Calculated properties

We ran PBEsol on r2SCAN geometries on Pd(Hf) in HfN (Fm-3m, cubic) (element-rich limits at μ_i = μ_i(pure element) or where a vacancy formation energy reaches zero, other compounds neglected) (remark: not checked against measurements) and found that its heat of solution of bulk palladium at the Hf-rich limit is 3.83 eV and its heat of solution of bulk palladium at the N-rich limit is 1.93 eV.

When Cd(Hf) in HfC (Fm-3m, cubic) (element-rich limits at μ_i = μ_i(pure element) or where a vacancy formation energy reaches zero, other compounds neglected) is calculated with r2SCAN meta-GGA (remark: not checked against measurements), the heat of solution of bulk cadmium at the Hf-rich limit is 6.47 eV and the heat of solution of bulk cadmium at the C-rich limit is 5.02 eV.

We ran optB86b-vdW on r2SCAN geometries on Ge(i) in MoN (Pnma, orthorhombic) (remark: not checked against measurements; the perfect host can distort, which makes this less sure; it pushes an atom of N off its site) and found that its solution energy of Ge relative to bulk Ge is 6.92 eV.

When Re(Sc) in ScAl (Pm-3m, cubic) (element-rich limits at μ_i = μ_i(pure element) or where a vacancy formation energy reaches zero, other compounds neglected) is calculated with optB86b-vdW on r2SCAN geometries (remark: not checked against measurements), the heat of solution of bulk rhenium at the Sc-rich limit is 1.80 eV and the heat of solution of bulk rhenium at the Al-rich limit is 0.85 eV.

When Nb on Ti's site in TiSi2 (Cmcm) (rich limits set by the pure elements or spontaneous vacancies, ignoring other compounds) is calculated with RPBE on r2SCAN geometries (remark: not checked against measurements), the heat of solution of bulk niobium at the Ti-rich limit is 0.16 eV and the heat of solution of bulk niobium at the Si-rich limit is -1.21 eV.

When Ag(i) in W (Pm-3n, cubic) is calculated with r2SCAN meta-GGA (remark: not checked against measurements), the solution energy of Ag relative to bulk Ag is 9.76 eV.

We ran PBEsol on rescaled r2SCAN geometries on F at a vacancy trap on the Ru sublattice of RuTi (Pm-3m, cubic) (F adjacent to 1 Ru and 4 Ti, including the cost of creating the Ru vacancy, relative to gas-phase F2 and pure ruthenium) (remark: not checked against measurements) and found that its solution energy without ZPE correction is 0.08 eV and its impurity solution energy after r2SCAN zero-point correction is 0.10 eV.

When Au(B) in NbB2 (P6/mmm, hexagonal) is calculated with r2SCAN meta-GGA (remark: not checked against measurements; the ideal crystal is unstable in this method), the Au impurity formation energy, referenced to bulk Au and bulk B is 4.23 eV.

When C at a vacancy trap on the N sublattice of TiN (Fm-3m, cubic) (C coordinated by 6 Ti, vacancy formation energy included, C from CH4 releasing H2, removed N referenced to elemental N) is calculated with RPBE on rescaled r2SCAN geometries (remark: not checked against measurements), the solution energy without ZPE correction is 2.50 eV and the impurity solution energy after r2SCAN zero-point correction is 1.98 eV.

When K(Si) in WSi2 (I4/mmm, tetragonal) (element-rich limits at μ_i = μ_i(pure element) or where a vacancy formation energy reaches zero, other compounds neglected) is calculated with RPBE on r2SCAN geometries (remark: not checked against measurements; may not be converged with the cell's size), the heat of solution of bulk potassium at the W-rich limit is 6.66 eV and the heat of solution of bulk potassium at the Si-rich limit is 7.11 eV.

We ran PBEsol on r2SCAN geometries on Al(Ta) in Ta4N3 (I4/mmm, tetragonal) (rocksalt superstructure with ordered vacancies, minimum over the inequivalent sites) (remark: not checked against measurements) and found that its Al impurity formation energy, referenced to bulk Al and bulk Ta is 0.97 eV.

We ran PBEsol on r2SCAN geometries on Ca(Al) in Ta2AlC (P63/mmc, hexagonal) (remark: not checked against measurements) and found that its Ca impurity formation energy, referenced to bulk Ca and bulk Al is 2.56 eV.

When Li(Si) in Pd2Si (P-62m, hexagonal) (lowest of the nonequivalent sites, elemental-reference or zero-vacancy-energy bounds for the rich limits, equilibrium with other compounds disregarded) is calculated with RPBE on r2SCAN geometries (remark: not checked against measurements), the heat of solution of bulk lithium at the Pd-rich limit is -1.47 eV and the heat of solution of bulk lithium at the Si-rich limit is 0.52 eV.

When P(i) in NbSi2 (P6222, hexagonal) (energetically preferred site, P with 4 Si and 4 Nb neighbors, referenced to P2 gas) is calculated with PBEsol on rescaled r2SCAN geometries (remark: not checked against measurements), the solution energy without ZPE correction is 1.82 eV and the impurity solution energy after r2SCAN zero-point correction is 1.86 eV.

We ran optB86b-vdW on r2SCAN geometries on Ir(Ni) in NiAl (Pm-3m, cubic) (remark: not checked against measurements) and found that its Ir impurity formation energy, referenced to bulk Ir and bulk Ni is -0.36 eV.

We ran PBEsol on r2SCAN geometries on Be on Ti's site in TiB2 (P6/mmm) (remark: not checked against measurements; may not be converged with the cell's size) and found that its Be impurity formation energy, referenced to bulk Be and bulk Ti is 4.43 eV.

When an extra Co atom in hydrogenated amorphous silicon carbonitride (SiCN:H) with 21% H (charge 0, mean over cells' lowest sites) is calculated with r2SCAN meta-GGA (remark: not checked against measurements; the glass is a bond-switching model; the guest binds to a flaw of the glass in some cells; the glass settled further in some cells), the solution energy relative to bulk Co is 0.81 eV and the solution energy relative to a free Co atom is -3.82 eV.

We ran optB86b-vdW on r2SCAN geometries on V on Os's site in OsAl (Pm-3m) (rich limits set by the pure elements or spontaneous vacancies, ignoring other compounds) (remark: not checked against measurements) and found that its heat of solution of bulk vanadium at the Os-rich limit is 0.42 eV and its heat of solution of bulk vanadium at the Al-rich limit is -0.32 eV.

We ran r2SCAN meta-GGA on Re on Zr's site in Zr (P63/mmc) (remark: not checked against measurements) and found that its solution energy of Re relative to bulk Re is 0.92 eV.

When an Re atom inserted into amorphous Ru46W28N26 (initial guess: largest voids, structure relaxed, mean across sites) is calculated with PBEsol on r2SCAN geometries (remark: not checked against measurements; a learned potential made the glass; an estimate, as the glass settled further at some sites), the solution energy relative to bulk Re is 0.68 eV.

When Na(i) in ZrC (Fm-3m, cubic) is calculated with optB86b-vdW on r2SCAN geometries (remark: not checked against measurements), the solution energy of Na relative to bulk Na is 7.69 eV.

We ran optB86b-vdW on r2SCAN geometries on Pt(i) in Ta4N5 (I4/m, tetragonal) (remark: not checked against measurements) and found that its solution energy of Pt relative to bulk Pt is 4.41 eV.

When a single Y impurity in carbon-doped silicon oxide (SiCOH) with 25% CH2 bridging (defect charge 0, energetically preferred site of each cell, arithmetic mean over cells) is calculated with DD-PBE0 on r2SCAN geometries (remark: not checked against measurements; the glass is a bond-switching model), the solution energy relative to a free Y atom is -2.71 eV.

When Sn(C) in TiC (Fm-3m, cubic) is calculated with optB86b-vdW on r2SCAN geometries (remark: not checked against measurements), the Sn impurity formation energy, referenced to bulk Sn and diamond is 6.51 eV.